Calculated properties

r2SCAN + harmonic transition-state theory gives a Si dangling bond (backed by two O and one Si) near the interface of SiO2 on Si(001) (model 2) (0.9 Å into the amorphous SiO2 from interface 1, total charge 0, reaction: Si-H + HF → Si-F + H2) (remark: one path at one site in one model; only H's modes are counted; no tunnelling; not checked against measurements) a hydrogen-to-deuterium isotope effect on the backward reaction rate at 125 °C of 1.4 and a hydrogen-to-deuterium isotope effect on the backward reaction rate at 400 °C of 1.7. r2SCAN + harmonic transition-state theory gives a regular Al-O bond near the interface of Al2O3 on cation-terminated In0.5Ga0.5As(001) (1.3 Å into the amorphous Al2O3 from interface 1, the upper cation-terminated (001) face of In0.5Ga0.5As against Al2O3, total charge 0, reaction: among the atoms of Al-O + H2, a step that breaks Ga-O, O-Al, O-Al and H-H and forms Ga-H, In-O and O-H) (remark: one path at one site in one model; a more direct path may be much lower; only H's modes are counted, with one too many at the saddle; no tunnelling; not checked against measurements) a hydrogen-to-deuterium isotope effect on the backward reaction rate at 125 °C of 1.2 and a hydrogen-to-deuterium isotope effect on the backward reaction rate at 400 °C of 1.1. r2SCAN + harmonic transition-state theory gives a silicon dangling bond back-bonded to three carbon atoms near the interface of SiO2 with the (11-20) face of 4H-SiC (0.8 Å into the 4H-SiC from interface 2, total charge +1, reaction: Si-H + H in a bond of the channel → bare Si + H2) (remark: one path at one site in one model; an end point may not be fully relaxed; a higher saddle may be missing; more than one step, with one saddle converged; only H's modes are counted; no tunnelling; the same calculation in HSE06 missed its lab check) a hydrogen-to-deuterium isotope effect on the backward reaction rate at 125 °C of 1.3 and a hydrogen-to-deuterium isotope effect on the backward reaction rate at 400 °C of 1.4. r2SCAN + harmonic transition-state theory gives an O vacancy near the interface of HfO2/SiO2 on Si0.75Ge0.25(001) strained to Si (0.3 Å into the Si0.75Ge0.25 from interface 1, the upper (001) face of Si0.75Ge0.25 against SiO2, total charge +1, reaction: Si-H-Si → Si-Si + H on a nearby anion) (remark: one path at one site in one model; the products have a lower arrangement; only H's modes are counted; no tunnelling; not checked against measurements) a hydrogen-to-deuterium isotope effect on the backward reaction rate at 125 °C of 4.6 and a hydrogen-to-deuterium isotope effect on the backward reaction rate at 400 °C of 2.6. r2SCAN + harmonic transition-state theory gives a-HfO2/a-InGaZn4O7 interface with a nearby oxygen vacancy (1.8 Å into the amorphous InGaZn4O7 from interface 1, total charge 0, reaction: the O vacancy + H2 → 2 H on its cations) (remark: one path at one site in one model; more than one step, with one saddle converged; only H's modes are counted, with one too many at the saddle; no tunnelling; not checked against measurements) a hydrogen-to-deuterium isotope effect on the backward reaction rate at 125 °C of 1.0 and a hydrogen-to-deuterium isotope effect on the backward reaction rate at 400 °C of 1.0. r2SCAN + harmonic transition-state theory gives a-SiO2/a-InGaZnO4 interface with a nearby oxygen vacancy (2.2 Å into the amorphous InGaZnO4 from interface 1, total charge +1, reaction: H in the O vacancy → the vacancy + H on a nearby anion) (remark: one path at one site in one model; may include a change elsewhere in the stack; the products have a lower arrangement; only H's modes are counted; no tunnelling; not checked against measurements) a hydrogen-to-deuterium isotope effect on the backward reaction rate at 125 °C of 5.3 and a hydrogen-to-deuterium isotope effect on the backward reaction rate at 400 °C of 2.8.